DFT results

With r2SCAN, we obtain for Al2MoTa2W3 [Pm] a θ_D from the mean sound velocity of 401.5 K. With SevenNet-0 (machine-learned potential), we obtain for TiSb4 [Cmmm] a θ_D from the mean sound velocity of 148.1 K. With PBEsol, we obtain for Cu3Ni2Y2 [C2/m] a θ_D from the mean sound velocity of 301.6 K. With MACE-MPA-0+D3(BJ) (machine-learned potential), we obtain for Li2S4SbSc [P2/m] a θ_D from the mean sound velocity of 397.6 K. Calculations on Hf2Mg3Pd6Ti [Cmmm] with MACE-MPA-0 (machine-learned potential) yield a θ_D from the mean sound velocity of 232.0 K. Calculations on MgWSe4 [P2/c] with PET-OMAD-S (machine-learned potential) yield a θ_D from the mean sound velocity of 199.4 K. Calculations on Zr5CN4 [Immm] with PBEsol yield a θ_D from the mean sound velocity of 690.4 K. With HSE06, we obtain for Ge2PtTi2 [P4/mbm] a θ_D from the mean sound velocity of 392.1 K. With r2SCAN, we obtain for NiPtSr6 [P312] a θ_D from the mean sound velocity of 165.1 K. With PBEsol, we obtain for AgBi2Pt [P-3m1] a θ_D from the mean sound velocity of 162.4 K. Calculations on AlAsGa2S2Te [Cm] with r2SCAN yield a θ_D from the mean sound velocity of 293.9 K. Calculations on CaCsIO6Sr [R3] with SevenNet-0 (machine-learned potential) yield a θ_D from the mean sound velocity of 308.1 K. Calculations on AlFe4Hf5 [P4/mmm] with PBEsol yield a θ_D from the mean sound velocity of 300.8 K. Calculations on BaCaF4O3W [Cc] with PET-OMAD-S (machine-learned potential) yield a θ_D from the mean sound velocity of 272.8 K. Calculations on Cs2PbF2Cl2 [I4/mmm] with PBEsol yield a θ_D from the mean sound velocity of 163.8 K. With r2SCAN, we obtain for AgAuNi2Sn4 [C2/m] a θ_D from the mean sound velocity of 254.2 K. Calculations on Cd2K2SSe2 [C2/m] with PBEsol yield a θ_D from the mean sound velocity of 153.6 K. With EAM (force field), we obtain for Al10Co4TaTi [C2/m] a θ_D from the mean sound velocity of 397.4 K. Calculations on In5N2PAs2 [Imm2] with SevenNet-0 (machine-learned potential) yield a θ_D from the mean sound velocity of 220.7 K. With r2SCAN, we obtain for AuHfPtZr [P4mm] a θ_D from the mean sound velocity of 261.4 K. Calculations on AsBiIn4PSb [Pm] with r2SCAN yield a θ_D from the mean sound velocity of 209.3 K. With SevenNet-l3i5+D3(BJ) (machine-learned potential), we obtain for K3NaNb4O12 [Im-3m] a θ_D from the mean sound velocity of 670.9 K. With MACE-MPA-0 (machine-learned potential), we obtain for In4Sc4Se5Te3 [Cm] a θ_D from the mean sound velocity of 192.0 K. Calculations on Ba2Ca2CoMnN4 [Cm] with PET-OMat-S (machine-learned potential) yield a θ_D from the mean sound velocity of 294.1 K.